{"compound": "tetragonal Ag₄In₃", "space_group": "I4/mmm", "method": "r²SCAN", "calculated density [g/cm3]": 9.19, "E_compound − E_competing phases [meV/atom]": 44, "cohesive energy (E_coh) [eV/atom]": 2.68, "electronic DOS g(E_F) [per eV per atom]": 0.29}
{"compound": "monoclinic Cd₇I₁₂", "space_group": "P2/m", "method": "r²SCAN+rVV10", "magnetic moment per atom [μB/atom]": 0.00}
{"compound": "Cd(OH)Cl", "space_group": "P63mc", "system": "gap: G0W0, wavelength: 589, thickness: 500", "method": "an independent-particle absorption spectrum (r²SCAN+rVV10, shifted to G0W0's gap)", "theoretical absorption onset relative to the band gap [eV]": 0.46, "RI at 589 nm": 1.80, "birefringence (λ = 589 nm)": 0.014}
{"compound": "hexagonal B₁₈Nb₄Pt₆Ti₅(0001) surface", "space_group": "P6̄m2", "method": "r²SCAN", "surface energy σ [J m-2]": 2.53}
{"compound": "trigonal AlCuLi", "space_group": "P3̄m1", "method": "r²SCAN", "rigidity modulus [GPa]": 61, "E-modulus [GPa]": 146}
{"compound": "orthorhombic NiPdW(0 0 1) surface", "space_group": "Pmmn", "system": "NSP calculation", "method": "r²SCAN", "WF [eV]": 4.79}
{"compound": "BAs3O6", "space_group": "P-1", "method": "HSE06", "cell volume per atom [A^3/atom]": 19.1}
{"compound": "monoclinic Ca₃MgO₈Ti₂", "space_group": "P2₁/c", "method": "r²SCAN", "cell volume per atom [A^3/atom]": 13.9}